Simulation summary

Crystal	Symmetry	System	Functional	Remark	Relaxation volume at charge +1, Fermi level at the top of the valence band [Å^3]	Relaxation volume of the defect with charge +1, electron chemical potential at the CBM [Å^3]	Strain derivative of the defect formation energy, dE_f/dε, for biaxial tension in the (001) plane, q = +1, EF at the VBM [meV/%]	Rate of change of the formation energy with uniaxial-stress tensile strain along [100], q = +1, Fermi energy at the valence band edge, lowest value over orientations [meV/%]	Maximum strain derivative of the defect formation energy over orientations, uniaxial tension along [100], charge state +1, Fermi level at the VBM [meV/%]
4H-SiC	P63mc	As on Si's site next to Mg on Si's site, in its lowest form at each charge	DFT-HSE06	not checked against measurements	9.3	9.7	-232	-93	-89